HSE06+D3 predicts that PbSnS3 (space group Pnma) has a volume of 22.2 Å³/atom.
r²SCAN gives Sc3Sb2Se (space group P-3m1) a volume of 23.7 Å³/atom.
r²SCAN+rVV10 gives ordered Bi2Se2.5S0.5 (space group C2/m) a volume of 29.7 Å³/atom.
r²SCAN+rVV10 predicts that Ni2N (space group P4/mmm) has a volume of 9.2 Å³/atom.
r²SCAN gives MnPt5P (space group P4/mmm) a volume of 15.1 Å³/atom.
r²SCAN predicts that Zr3TaCo8 (space group R3m) has a volume of 13.7 Å³/atom.
r²SCAN gives Ag2B2SeS3 (space group C2) a volume of 16.8 Å³/atom.
r²SCAN gives Sc5Ag2Si8 (space group Imm2) a volume of 17.4 Å³/atom.